Simulation summary

a-InGaZnO4 (low density, 5.53 g/cc), O atom (bonded to 3 Ga at 1.88 to 1.93 Å), non-defective cell, melt-quench realization 7 by r²SCAN (remark: such values missed their lab check; a learned potential made the glass) → ¹⁷O quadrupole coupling C_Q (eQV_zz/h) 5.12 MHz, electric-field-gradient (EFG) asymmetry η 0.60
α-cristobalite SiO2(101) with 4.9 Q3 silanols (single Si-OH) per nm², reaction O-Hf(NEtMe)3* + HCOOH → O-Hf(NEtMe)2(O2CH)* + HNEtMe (co-reactant's ligand exchange; following O-H* + Hf(NEtMe)4 → O-Hf(NEtMe)3* + HNEtMe; the grafted Hf is bonded to one O and one OH of the surface), surface cell area 1.63 nm² by RPBE//r2SCAN+rVV10 (remark: not checked against measurements) → adsorption energy before reaction, E(adsorbed) − E(separated) 0.07 eV, E_rxn at the most stable site found (separated products vs. separated reactants) -1.35 eV
rearranged F-containing amorphous HfO2 after replacement of 3.3 O/nm² with 2 F each, reaction O(surface) + 2 HF(g) → 2 F(surface) + H2O(g), surface unit cell of 1.20 nm² by RPA@PBEsol//r2SCAN+rVV10 (remark: not checked against measurements; a rebuilt layer, which a real surface needn't reach; one patch of a glass that a learned potential made; the slab may be too thin) → average reaction energy from zero to this coverage -1.41 eV
atomic F adsorbed on bare Ru(10-10), coverage 1.09 per nm² by r2SCAN+rVV10 (remark: this method missed its lab check) → adsorption energy, defined as E(adsorbate/surface) − E(surface) − E(free adsorbate) -4.45 eV, adsorption energy E_ads, with ½ E(F2) as the adsorbate reference -3.59 eV
clean Mo(110) surface, O atom (bonded to H and C, and to Mo of the surface) of intact adsorbed MeOH, coverage 0.89 × 10¹⁴ cm⁻² by RPBE ΔSCF on r2SCAN+rVV10 geometries (remark: not checked against measurements; at best metastable, as a reacted form is lower) → core-level O 1s binding-energy shift (relative to O bonded to H and C in gaseous MeOH, after adding the adsorbate-free surface's work function) -1.18 eV
a-In–Ga–Zn–O with cation ratio In:Ga:Zn = 1:1:4, Zn atom (bonded to 4 O at 1.91 to 2.03 Å), non-defective cell, melt-quench realization 2 by HSE06 on r2SCAN geometries (remark: such values missed their lab check; a learned potential made the glass) → electric quadrupole interaction constant C_Q(⁶⁷Zn) -22.6 MHz